Computed values

Formula; Space group; Case; Theory; Spacing of the Mo-Mo neighbours stretched most by the load at 0% strain in tension [angstrom]; Spacing of the Mo-Mo neighbours stretched most by the load at 1% strain in tension [angstrom]; Spacing of the Mo-Mo neighbours stretched most by the load at 2.5% strain in tension [angstrom]; Spacing of the Mo-Mo neighbours stretched most by the load at 5% strain in tension [angstrom]; Spacing of the Mo-Mo neighbours stretched most by the load at 7.5% strain in tension [angstrom]; Spacing of the Mo-Mo neighbours stretched most by the load at 10% strain in tension [angstrom]
Mo (molybdenum); Im-3m; ordered alloy with Os on 1 of 16 Mo sites, neutral Mo15Os supercell, space group Pm-3m, uniaxial tension along [100], transverse stresses relaxed; r2SCAN; 3.160; 3.192; 3.240; 3.321; 3.404; 3.490